orthorhombic CaSnO₃(001) on ZnSe(110) by r2SCAN+rVV10 => interfacial work of separation 1.20 J m⁻², shortest interatomic distance across the interface 1.98 Å, dipole potential step across the interface -0.810 eV
TiSi(001) on YSi(010) by r2SCAN+rVV10 => interfacial work of separation 1.81 J m⁻², shortest interatomic distance across the interface 2.67 Å, work function difference (TiSi minus YSi) 1.56 eV
cubic GaN(110) on SrSnO₃(001) by r2SCAN+rVV10 => interfacial work of separation 2.57 J m⁻², shortest interatomic distance across the interface 1.84 Å, dipole potential step across the interface 0.309 eV
Ti₃Al(0001) on Zr(0001) by r2SCAN+rVV10 => interfacial work of separation 3.92 J m⁻², shortest interatomic distance across the interface 2.80 Å, work function difference (Ti₃Al minus Zr) 0.0206 eV
Zr(0001) on VB₂(10-11) by r2SCAN+rVV10 => interfacial work of separation 4.65 J m⁻², shortest interatomic distance across the interface 2.37 Å, work function difference (Zr minus VB₂) -0.320 eV
bilayer MgIn₂Se₄ by r2SCAN+rVV10 (remark: this method failed a lab check: work of separation) => work of adhesion 0.252 J m⁻²
Im-3m W(110) on I4/mmm Ba2ZnN2(110) by r2SCAN+rVV10 (remark: this method failed a lab check: work of separation) => interfacial work of separation 2.90 J m⁻²
SiC(110) (F-43m) on SnTe(110), fit 4 by r2SCAN+rVV10 => interfacial work of separation 1.20 J m⁻², shortest interatomic distance across the interface 2.24 Å, dipole potential step across the interface 0.576 eV
hexagonal GaN(10-10) on KAuO₂(011) by r2SCAN+rVV10 => interfacial work of separation 1.18 J m⁻², shortest interatomic distance across the interface 1.98 Å, dipole potential step across the interface 1.93 eV
W(110) on TiAl-ended Ti3AlN(001) (antiperovskite structure) by r2SCAN+rVV10 => interfacial work of separation 4.19 J m⁻², Wad (capped at 2γ_metal) 4.19 J m⁻², angle of contact 86.0 °, interface distance d_int 2.24 Å
SmRh(111) on Cu(111) by r2SCAN+rVV10 => interfacial work of separation 3.11 J m⁻², shortest interatomic distance across the interface 2.52 Å, work function difference (SmRh minus Cu) -1.06 eV
YH₂(110) on Gd₂O₃(110) by r2SCAN+rVV10 (remark: this method failed a lab check: work of separation) => interfacial work of separation 2.40 J m⁻²